DFT results

According to r2SCAN, a N dopant on an O site (NO) in sodium sulphate-V (1 in 16) has a substitutional energy of 4.96 eV.

According to MACE-MPA-0+D3(BJ) (machine-learned potential), Sb substituting for S (site 2 of 7) in W2Mo2S7Se (P3m1) (1 in 28) has a substitutional energy of 2.45 eV.

At the PBEsol level, a Hg dopant on a Ga site (HgGa) (site 2 of 2) in Ga2AlN3 (P3m1) (1 in 8) (remark: doubtful: it includes the strain energy of another functional's geometry) shows a substitutional energy of 4.92 eV.

According to PBE, a Ge dopant on a Si site (GeSi) in beta-silicon nitride (P63/m) (1 in 12) has a substitutional energy of 2.50 eV.

At the PBEsol level, a Fe dopant on an In site (FeIn) in CsCl-type PdIn (1 in 16) shows a substitutional energy of 1.44 eV.

According to MACE-MPA-0 (machine-learned potential), a Cl dopant on a Te site (ClTe) (next to 3 Mo) in ordered W0.5Mo0.5Te2 (P-6m2) (1 in 16) (remark: doubtful: it includes the strain energy of another functional's geometry) has a substitutional energy of 0.02 eV.

At the r2SCAN level, a Ga dopant on a Si site (GaSi) in zincblende Si0.5Ge0.5 (1 in 16) (remark: doubtful: it includes the strain energy of another functional's geometry) shows a substitutional energy of 0.14 eV.

According to r2SCAN, Fe substituting for Ni (next to 3 Au, 1 Cu, 6 Ni and 4 Sn) in Ni4AuCuSn2 (R-3m) (1 in 16) (remark: doubtful: it includes the strain energy of another functional's geometry) has a substitutional energy of 0.73 eV.

At the PET-OMat-S (machine-learned potential) level, a P dopant on a Si site (PSi) (site 5 of 9) in ordered Ge0.4375Si0.5625 (Pm) (1 in 18) shows a substitutional energy of 0.12 eV.

According to MACE-MPA-0 (machine-learned potential), Zn substituting for Al in GaAlB4N6 (Cm) (1 in 6) has a substitutional energy of 2.61 eV.

At the PW91 level, a Mo dopant on a Ti site (MoTi) in Hf2TiC3 (P2/m) (1 in 4) (remark: doubtful: it includes the strain energy of another functional's geometry) shows a substitutional energy of 1.53 eV.

At the PBE level, F substituting for O (site 2 of 2) in Mg2TiGeO6 (R3) (1 in 24) shows a substitutional energy of 0.30 eV.